Simulation summary

At the MACE-MPA-0 (machine-learned potential) level, LiNaO₆Ta₂ (R3) (+3% strain applied along the [11̄00] axis) shows an energy relative to the unstrained cell of 5.296 meV/atom and a uniaxial stress, positive in tension of 4.542 GPa.
According to PET-OMat-S (machine-learned potential), Ag₂Al₃Ni (P4/mmm) (+1.5% (001) biaxial strain, out-of-plane dimension fixed) has an energy relative to the unstrained cell of 4.926 meV/atom and a mean in-plane stress, positive in tension of 3.354 GPa.
According to SevenNet-0 (machine-learned potential), thorium digermanide (ThGe₂) (I4₁/amd) (biaxially strained by -0.75% in the (001) plane) has an energy relative to the unstrained cell of 0.879 meV/atom and a mean in-plane stress, positive in tension of -0.825 GPa.
At the PET-MAD-S 1.6 (machine-learned potential) level, AlGaN₂ (P3m1) (biaxially strained by -1.6% in the (101̄0) plane) shows an energy relative to the unstrained cell of 7.027 meV/atom and a mean in-plane stress, positive in tension of -6.612 GPa.
According to PET-OMat-S (machine-learned potential), Te₃Ti₂ (P3̄1c) (-1.6% strain applied along the [0001] axis) has an energy relative to the unstrained cell of 1.096 meV/atom and a uniaxial stress, positive in tension of -0.865 GPa.
At the PET-MAD-S 1.6 (machine-learned potential) level, Ag5CuSn2 (Pm) (-1.5% uniaxial strain along [001], other dimensions held) shows an energy relative to the unstrained cell of 1.331 meV/atom and a uniaxial stress, positive in tension of -1.627 GPa.
At the LDA level, NbS2Cl2 (C2/m) (-2.4% uniaxial strain along [100], other dimensions held) shows an energy relative to the unstrained cell of 3.423 meV/atom and a uniaxial stress, positive in tension of -2.373 GPa.
According to BLYP, CrMo₇N₈ (P3m1) (biaxially strained by +2.4% in the (0001) plane) has an energy relative to the unstrained cell of 16.57 meV/atom and a mean in-plane stress, positive in tension of 9.920 GPa.
At the SevenNet-0 (machine-learned potential) level, Ga2AlAsSb2 (Imm2) (+1.5% shear strain between [001] and [100]) shows an energy relative to the unstrained cell of 0.423 meV/atom and a shear stress of 0.326 GPa.
At the PBEsol level, In6Sn (C2/m) (+1.5% biaxial strain in the (001) plane) (remark: doubtful) shows an energy relative to the unstrained cell of 1.715 meV/atom.
At the r²SCAN level, InN₂Sc (Pmn2₁) (+2.4% strain applied along the [001] axis) shows an energy relative to the unstrained cell of 2.186 meV/atom and a uniaxial stress, positive in tension of 2.051 GPa.
According to PBE+D3, sodium nitrite (NaNO₂) (Imm2) (-1% strain applied along the [010] axis) has an energy relative to the unstrained cell of 0.282 meV/atom and a uniaxial stress, positive in tension of -0.533 GPa.
At the LDA level, GeSi₇ (Pm) (applied [010]–[100] shear of +4.5%) shows an energy relative to the unstrained cell of 5.994 meV/atom and a shear stress of 2.123 GPa.
At the PBEsol level, Cu₂In₂S₃Se (C2) (biaxially strained by -1.5% in the (001) plane) shows an energy relative to the unstrained cell of 3.028 meV/atom and a mean in-plane stress, positive in tension of -1.445 GPa.
According to PET-OMat-S+D3(BJ) (machine-learned potential), S₅Se₃W₄ (Pm) (biaxially strained by +1% in the (001) plane) has an energy relative to the unstrained cell of 2.823 meV/atom and a mean in-plane stress, positive in tension of 2.406 GPa.
At the PET-OMAD-S (machine-learned potential) level, β-diniobium nitride (+2.4% (0001) biaxial strain, out-of-plane dimension fixed) shows an energy relative to the unstrained cell of 22.61 meV/atom and a mean in-plane stress, positive in tension of 10.86 GPa.